Calculated properties

| compound | space group | case | method | remark | result | experiment |
|---|---|---|---|---|---|---|
| LiPd2Sb | Fm-3m | - | MACE-MPA-0 (machine-learned potential) | - | shear modulus (Hill average) 28.82 GPa; Young's modulus (Hill average) 78.58 GPa; elastic constant C11 110.6 GPa; elastic constant C12 88.45 GPa; elastic constant C44 53.49 GPa; Poisson's ratio (Hill average) 0.363 | - |
| rhombohedral PuAl$_{3}$ | R$\bar{3}$m, rhombohedral | +1.2% [11$\bar{2}$0] uniaxial strain | DFT (PBEsol) | not the ground state | lattice constant a 6.054 Å; lattice constant c 21.20 Å; density 7.159 g/cm³; mean distance to the nearest neighbour 2.886 Å; shortest distance from Pu to its first shell of neighbours 2.959 Å; longest distance from Pu to its first shell of neighbours 3.066 Å | unstrained PuAl3 (hexagonal, P63/mmc): density = 6.894 g/cm³ (form stable below 1188 K, X-ray density) |
| tetragonal TaPd | P4/mmm, tetragonal | - | SevenNet-l3i5 (machine-learned potential) | without LO-TO splitting | top optical phonon 197 cm⁻¹ | - |
| rhombohedral SnCd$_{6}$Se$_{5}$Te$_{2}$ | R3m, rhombohedral | - | DFT (PBEsol) | - | energy of formation -0.4 eV per atom | - |
| monoclinic La$_{3}$Ru$_{2}$Ge$_{3}$ | C2/m, monoclinic | +1% isotropic strain within the (010) plane | PET-OMAD-S (machine-learned potential) | - | energy relative to the unstrained cell 1.809 meV/atom; mean in-plane stress, positive in tension 1.277 GPa | - |
| Hf4BO3 | Pm-3m | - | HSE06 hybrid DFT | - | density of states within about 0.2 eV of the Fermi level 0.334 states/eV per atom | - |
| orthorhombic KAlO$_{2}$ | Pbca, orthorhombic | ε$_{biax}$ = +1.6% in the (001) plane, all other strains zero | DD-r2SCANH | - | calculated smallest direct gap 7.944 eV | - |
| rhombohedral Ga$_{2}$Al$_{3}$NP$_{4}$ | R3m, rhombohedral | in the unit cell of Ga$_{2}$Al$_{3}$NAs$_{4}$ | DFT-LDA | doubtful: the gap is so narrow that the bands may be crossed or inverted | calculated smallest direct gap 0.040 eV | - |
| tetragonal BaZnBi$_{2}$ | I4/mmm, tetragonal | - | DFT (PBEsol) | - | volume 31 Å³ per atom | - |
| rhombohedral MgCd$_{4}$S$_{3}$Te$_{2}$ | R3m, rhombohedral | +3% [0001] uniaxial strain | MACE-MPA-0+D3(BJ) (machine-learned potential) | - | volume 29 Å³ per atom | - |
| orthorhombic BaCo$_{2}$Si | Pmmn, orthorhombic | - | r2SCAN meta-GGA | - | volume 21 Å³ per atom | - |
| CsNiIrCl6 | P312 | - | DFT (PBEsol) | - | energy of formation -0.9 eV per atom | - |